Computed values

Cu (No. 225), substitutional Ta-Cl pair (both on Cu sites), supercell size 108 sites, actual separation 4.96 Å, lattice-site separation 5.05 Å, 1 shared neighboring host atom by r²SCAN => change in the relaxation volume on pairing 0.1 Å³, largest displacement of a host atom 0.11 Å, Bader charge of Ta 1.17 e, shortest Ta-Cu distance 2.54 Å, displacement of Ta off the lattice site 0.01 Å, Bader charge of Cl -0.61 e
Ir (No. 225), interstitial N paired with Ti substituting for Ir, 108-site supercell, pair separation 3.22 Å, 2 common host neighbors, N coordinated by 4 Ir by r²SCAN => change in the relaxation volume on pairing 0.1 Å³, largest displacement of a host atom 0.24 Å, Bader charge of Ti 1.58 e, shortest Ti-Ir distance 2.69 Å, displacement of Ti off the lattice site 0.03 Å, Bader charge of N -0.86 e
Al (No. 225), interstitial N paired with Cu substituting for Al, supercell of 108 sites, pair distance 4.36 Å, 1 shared host neighbour, N with 4 neighbouring Al by r²SCAN => change in the relaxation volume on pairing 0.6 Å³, largest displacement of a host atom 0.16 Å, Bader charge of Cu -0.81 e, shortest Cu-Al distance 2.70 Å, displacement of Cu off the lattice site 0.04 Å, Bader charge of N -2.46 e
Mo (No. 229), interstitial-interstitial H–N complex, 108-site cell, d(H–N) = 3.89 Å, 1 host neighbor in common, CN(H–Mo) = 4, CN(N–Mo) = 6 by r²SCAN => change in the relaxation volume on pairing -0.1 Å³, largest displacement of a host atom 0.37 Å, Bader charge of H -0.54 e, shortest H-Mo distance 1.82 Å, Bader charge of N -1.52 e, shortest N-Mo distance 1.94 Å
NiAl intermetallic (No. 221), pair of off-center substitutional C atoms on Ni sites, CsCl-type, 108-site cell, d(pair) = 3.62 Å, d(lattice sites) = 4.96 Å, 1 shared host NN, 1 Ni + 4 Al around each C by r²SCAN => change in the relaxation volume on pairing 0.8 Å³, largest displacement of a host atom 0.25 Å, Bader charge of C -2.43 e, shortest C-Ni distance 1.93 Å, displacement of C off the lattice site 1.19 Å
CuAl2 intermetallic (No. 140), O_i–O_i defect pair, structure: θ phase, supercell: 96 sites, pair distance: 2.59 Å, shared host neighbors: 2, Al neighbors of each O: 4 by r²SCAN => change in the relaxation volume on pairing -1.1 Å³, largest displacement of a host atom 0.21 Å, shortest O-Al distance 1.88 Å
NiSi (nickel silicide) (No. 62), pair of substitutional Al on the Si site and off-centre substitutional O on the Ni site, structure type: MnP, supercell: 96 sites, solute separation: 1.85 Å, site separation: 2.31 Å, shared host neighbors: none, O coordination: 2 Si by r²SCAN => change in the relaxation volume on pairing -0.8 Å³, largest displacement of a host atom 0.31 Å, Bader charge of Al 1.99 e, shortest Al-Ni distance 2.36 Å, displacement of Al off the lattice site 0.29 Å, Bader charge of O -1.74 e
Rh (Fm-3m), Al-O pair (Al on Rh's site and interstitial O), 108-site supercell, 4.18 Å apart, sharing 1 host neighbour, O beside 4 Rh by r²SCAN => change in the relaxation volume on pairing -0.4 Å³, largest displacement of a host atom 0.31 Å, Bader charge of Al 2.09 e, shortest Al-Rh distance 2.51 Å, displacement of Al off the lattice site 0.07 Å, Bader charge of O -0.85 e